PBEsol on rescaled r2SCAN geometries gives a substrate-free layer, 1.87 nm thick, parallel to the (01-11) plane of ditantalum nitride (Ta₂N) (P-3m1) (slab of 24 atomic planes cleaved to leave Ta 0.18 Å above the underlying N plane on each face, conduction along [2-1-10] at 300 K) (remark: not checked against measurements) a ballistic conductance per unit width for a Fermi level shift of -0.2 eV of 11.1 G₀/nm, a ballistic conductance per unit width for a Fermi level shift of -0.1 eV of 13.0 G₀/nm, a ballistic conductance per unit width for a Fermi level shift of +0.1 eV of 15.4 G₀/nm and a ballistic conductance per unit width for a Fermi level shift of +0.2 eV of 15.3 G₀/nm.

r2SCAN meta-GGA predicts that a substrate-free layer, 1.14 nm thick, parallel to the (110) plane of copper (Cu) (Fm-3m) (9 atomic layers thick, top surface covered by an ordered chlorine overlayer at 5.5 atoms nm⁻², T = 300 K, current ∥ [1-10]) (remark: not checked against measurements) has a width-normalised Sharvin conductance GSh/W of 13.4 G₀/nm, a ballistic electrical conductance divided by cross-section area of 0.910 ×10¹⁵ S/m², a ballistic conductance per area normalized to the bulk value of 0.775, a conductivity relative to bulk at the same constant relaxation time of 0.594 and a ballistic conductance relative to the clean film along the same crystal direction of 0.778.

PBEsol on rescaled r2SCAN geometries gives a free-standing 1.12 nm thick (101) film of CuAl2 (I4/mcm) (18 atomic layers, both faces Al-terminated and cut 0.34 Å above the next Cu layer, with 4.3 N atoms/nm² adsorbed in an ordered layer on the top face, 300 K, current along [010]) (remark: not checked against measurements; partly reconstructed from the ideal cut) a ballistic conductance per unit width for a Fermi level shift of -0.2 eV of 7.36 G₀/nm, a ballistic conductance per unit width for a Fermi level shift of -0.1 eV of 6.72 G₀/nm, a ballistic conductance per unit width for a Fermi level shift of +0.1 eV of 6.26 G₀/nm and a ballistic conductance per unit width for a Fermi level shift of +0.2 eV of 5.85 G₀/nm.

RPBE on rescaled r2SCAN geometries predicts that a free-standing 0.46 nm thick (10-10) film of Al3Ir (P63/mmc) (4 atomic layers, both faces Al-terminated, 300 K, current along [0001]) (remark: not checked against measurements; partly reconstructed from the ideal cut) has a width-normalised Sharvin conductance GSh/W of 3.94 G₀/nm, a ballistic electrical conductance divided by cross-section area of 0.653 ×10¹⁵ S/m², a ballistic conductance per area normalized to the bulk value of 1.73 and a conductivity relative to bulk at the same constant relaxation time of 1.91.

RPBE on rescaled r2SCAN geometries predicts that a free-standing 1.73 nm thick (010) film of ZrSi2 (Cmcm) (11 atomic layers, both faces Si-terminated and cut 2.14 Å above the next Zr layer, 300 K, current along [001]) (remark: not checked against measurements) has a ballistic conductance per unit width for a Fermi level shift of -0.2 eV of 13.3 G₀/nm, a ballistic conductance per unit width for a Fermi level shift of -0.1 eV of 13.3 G₀/nm, a ballistic conductance per unit width for a Fermi level shift of +0.1 eV of 11.4 G₀/nm and a ballistic conductance per unit width for a Fermi level shift of +0.2 eV of 10.6 G₀/nm.

PBEsol on rescaled r2SCAN geometries predicts that a substrate-free layer, 3.11 nm thick, parallel to the (0001) plane of Al₃Pt₂ (P-3m1) (slab of 30 atomic planes cleaved to leave Al 0.97 Å above the underlying Pt plane on each face, conduction along [1-100] at 300 K) (remark: not checked against measurements) has a ballistic conductance per unit width for a Fermi level shift of -0.2 eV of 20.5 G₀/nm, a ballistic conductance per unit width for a Fermi level shift of -0.1 eV of 20.0 G₀/nm, a ballistic conductance per unit width for a Fermi level shift of +0.1 eV of 17.6 G₀/nm and a ballistic conductance per unit width for a Fermi level shift of +0.2 eV of 16.4 G₀/nm.

RPBE on rescaled r2SCAN geometries predicts that a substrate-free layer, 0.38 nm thick, parallel to the (111) plane of tantalum mononitride (TaN) (Fm-3m) (conduction along [10-1] at 300 K, 3 layers of atoms, each face ending in tantalum) (remark: not checked against measurements) has a width-normalised Sharvin conductance GSh/W of 5.36 G₀/nm, a ballistic electrical conductance divided by cross-section area of 1.08 ×10¹⁵ S/m², a ballistic conductance per area normalized to the bulk value of 0.669 and a conductivity relative to bulk at the same constant relaxation time of 0.425.

PBEsol on rescaled r2SCAN geometries gives a substrate-free layer, 1.9 nm thick, parallel to the (10-10) plane of Al₃Pd₂ (P-3m1) (conduction along [0001] at 300 K, 16 layers of atoms, each face ending in aluminum) (remark: not checked against measurements) a width-normalised Sharvin conductance GSh/W of 8.56 G₀/nm, a ballistic electrical conductance divided by cross-section area of 0.350 ×10¹⁵ S/m², a ballistic conductance per area normalized to the bulk value of 0.760 and a conductivity relative to bulk at the same constant relaxation time of 0.688.

r2SCAN meta-GGA gives a free-standing 0.45 nm thick (10-11) film of Ti (P63/mmc) (4 atomic layers, both faces Ti-terminated and cut 0.37 Å above the next layer, 300 K, current along [11-2-3]) (remark: not checked against measurements; magnetic here, unlike the bulk, perhaps spuriously; very sensitive to the Fermi level) a ballistic conductance per unit width for a Fermi level shift of -0.2 eV of 1.87 G₀/nm, a ballistic conductance per unit width for a Fermi level shift of -0.1 eV of 0.979 G₀/nm, a ballistic conductance per unit width for a Fermi level shift of +0.1 eV of 1.18 G₀/nm and a ballistic conductance per unit width for a Fermi level shift of +0.2 eV of 3.26 G₀/nm.

PBEsol + non-self-consistent spin-orbit coupling on rescaled r2SCAN geometries predicts that a substrate-free layer, 1.35 nm thick, parallel to the (100) plane of hafnium mononitride (HfN) (Fm-3m) (conduction along [011] at 300 K, 6 atomic planes thick) (remark: not checked against measurements) has a ballistic conductance per unit width for a Fermi level shift of -0.2 eV of 16.0 G₀/nm, a ballistic conductance per unit width for a Fermi level shift of -0.1 eV of 15.5 G₀/nm, a ballistic conductance per unit width for a Fermi level shift of +0.1 eV of 16.1 G₀/nm and a ballistic conductance per unit width for a Fermi level shift of +0.2 eV of 16.5 G₀/nm.

PBEsol on rescaled r2SCAN geometries predicts that a free-standing 0.71 nm thick (111) film of Ag (Fm-3m) (3 atomic layers, with 6.9 F atoms/nm² adsorbed in an ordered layer on the top face, 300 K, current along [1-21]) (remark: not checked against measurements) has a ballistic conductance per unit width for a Fermi level shift of -0.2 eV of 6.69 G₀/nm, a ballistic conductance per unit width for a Fermi level shift of -0.1 eV of 6.74 G₀/nm, a ballistic conductance per unit width for a Fermi level shift of +0.1 eV of 6.37 G₀/nm and a ballistic conductance per unit width for a Fermi level shift of +0.2 eV of 6.71 G₀/nm.

r2SCAN meta-GGA gives a substrate-free layer, 1.09 nm thick, parallel to the (112) plane of niobium phosphide (NbP) (I4₁md) (asymmetric slab of 10 atomic layers, ordered F adlayer of 3.4 atoms/nm² on the Nb-terminated top surface, T = 300 K, transport along [1-10]) (remark: not checked against measurements; magnetic here, unlike the bulk, perhaps spuriously; functionals differ widely on its moments) a ballistic conductance per unit width for a Fermi level shift of -0.2 eV of 1.46 G₀/nm, a ballistic conductance per unit width for a Fermi level shift of -0.1 eV of 1.94 G₀/nm, a ballistic conductance per unit width for a Fermi level shift of +0.1 eV of 2.86 G₀/nm and a ballistic conductance per unit width for a Fermi level shift of +0.2 eV of 3.38 G₀/nm.

PBEsol + non-self-consistent spin-orbit coupling on rescaled r2SCAN geometries gives a substrate-free layer, 3.06 nm thick, parallel to the (100) plane of ruthenium monosilicide (RuSi) (Pm-3m) (conduction along [010] at 300 K, 21 layers of atoms, each face ending in silicon) (remark: not checked against measurements) a width-normalised Sharvin conductance GSh/W of 18.8 G₀/nm, a ballistic electrical conductance divided by cross-section area of 0.477 ×10¹⁵ S/m², a ballistic conductance per area normalized to the bulk value of 1.09 and a conductivity relative to bulk at the same constant relaxation time of 0.669.

RPBE on rescaled PBEsol geometries gives a substrate-free layer, 3.96 nm thick, parallel to the (0001) plane of cobalt (Co) (P6₃/mmc) (conduction along [1-100] at 300 K, 20 atomic planes thick) (remark: not checked against measurements) a ballistic conductance per unit width for a Fermi level shift of -0.2 eV of 51.8 G₀/nm, a ballistic conductance per unit width for a Fermi level shift of -0.1 eV of 53.5 G₀/nm, a ballistic conductance per unit width for a Fermi level shift of +0.1 eV of 55.8 G₀/nm and a ballistic conductance per unit width for a Fermi level shift of +0.2 eV of 58.2 G₀/nm.

RPBE on rescaled r2SCAN geometries predicts that a substrate-free layer, 2.91 nm thick, parallel to the (110) plane of osmium monosilicide (OsSi) (Pm-3m) (conduction along [1-10] at 300 K, 14 atomic planes thick) (remark: not checked against measurements) has a ballistic conductance per unit width for a Fermi level shift of -0.2 eV of 19.6 G₀/nm, a ballistic conductance per unit width for a Fermi level shift of -0.1 eV of 17.7 G₀/nm, a ballistic conductance per unit width for a Fermi level shift of +0.1 eV of 14.8 G₀/nm and a ballistic conductance per unit width for a Fermi level shift of +0.2 eV of 14.8 G₀/nm.

PBEsol on rescaled r2SCAN geometries gives a substrate-free layer, 0.68 nm thick, parallel to the (112) plane of niobium arsenide (NbAs) (I4₁md) (asymmetric slab of 6 atomic layers, ordered N adlayer of 3.2 atoms/nm² on the Nb-terminated top surface, T = 300 K, transport along [11-1]) (remark: not checked against measurements; functionals differ widely on its moments) a ballistic conductance per unit width for a Fermi level shift of -0.2 eV of 1.26 G₀/nm, a ballistic conductance per unit width for a Fermi level shift of -0.1 eV of 1.41 G₀/nm, a ballistic conductance per unit width for a Fermi level shift of +0.1 eV of 2.68 G₀/nm and a ballistic conductance per unit width for a Fermi level shift of +0.2 eV of 2.68 G₀/nm.